Computed values

HSEsol predicts that monoclinic IrPt2Al4 (C2/m, No. 12) has a calculated energy gap of 0.00 eV. DFT (r2SCAN) gives monoclinic LaScPd10Ge4 (C2/m, No. 12) a calculated energy gap of 0.00 eV. hybrid DFT (HSE06) gives trigonal WHfTiS6 (P312, No. 149) a calculated energy gap of 0.00 eV. hybrid DFT (HSE06) gives the rhombohedral PtAl4Si (10-10) surface (R-3m, No. 166) (d_slab = 6.1 Å) a calculated energy gap of 0.00 eV. hybrid DFT (HSE06) gives the rhombohedral MgAg4Al2 (0001) surface (R-3m, No. 166) (d_slab = 13.9 Å) a calculated energy gap of 0.00 eV. EV93 predicts that the orthorhombic ordered Hg0.5Zn0.5S (010) surface (Pna21, No. 33) (d_slab = 15.9 Å) has a calculated energy gap of 1.62 eV. DFT (r2SCAN) gives the (100) surface of MgScZr (I4mm) (8.0 Å film) a calculated energy gap of 0.00 eV. DFT (PBEsol) gives the (10-10) surface of Y2MnGa3 (P63/mmc) (9.5 Å film) a calculated energy gap of 0.00 eV. DFT (r2SCAN) predicts that orthorhombic Ba2Y2AgAuTe6 (Amm2, No. 38) has a calculated energy gap of 1.01 eV. SCAN+rVV10 predicts that the orthorhombic LaAuGaAl2 (100) surface (Imm2, No. 44) (d_slab = 8.6 Å) has a calculated energy gap of 0.00 eV. DFT (PBEsol) predicts that monoclinic BaFe2Ga5 (C2/m, No. 12) has a calculated energy gap of 0.00 eV. DFT (r2SCAN) gives rhombohedral FePd3 (R-3m, No. 166) a calculated energy gap of 0.00 eV. Experiment gives FePd3 (Pm-3m) a band gap of 0 eV (a metal, no gap). DFT (PBEsol) gives Hf6PtP2 (P-62m) a calculated energy gap of 0.00 eV. hybrid DFT (HSE06) predicts that a (110)-oriented slab of NiCu4 (slab thickness ca. 8 Å, Miller indices {210} referred to the underlying cubic lattice) has a calculated energy gap of 0.00 eV. HSE12 gives the rhombohedral RhCu5 (10-10) surface (R32, No. 155) (d_slab = 5.1 Å) a calculated energy gap of 0.00 eV. DFT (PBEsol) predicts that orthorhombic LaLu2AlO6 (Pmn21, No. 31) has a calculated energy gap of 3.50 eV.